Computed values

We ran DFT-HSE06 on N on O's site next to interstitial H in θ-Al2O3 in C2/m (charge -1, spin 1/2, on the O site with 3 Al at a mean 1.83 Å, about Cs symmetry) (remark: this charge is never the stable one) and found that its combined contribution of all aluminum atoms to the net spin magnetisation is 0.34 electrons, its combined contribution of all hydrogen atoms to the net spin magnetisation is 0.27 electrons, its combined contribution of all nitrogen atoms to the net spin magnetisation is 0.12 electrons and its combined contribution of all oxygen atoms to the net spin magnetisation is 0.26 electrons.

When H_{i}-Ge_{Al} in AlN (charge state +1, total spin 1/2, point group approx. Cs) is calculated with DFT-HSE06 (remark: this charge is never the stable one), the combined contribution of all aluminum atoms to the net spin magnetisation is 0.07 electrons, the combined contribution of all germanium atoms to the net spin magnetisation is 0.00 electrons, the combined contribution of all hydrogen atoms to the net spin magnetisation is 0.55 electrons and the combined contribution of all nitrogen atoms to the net spin magnetisation is 0.39 electrons.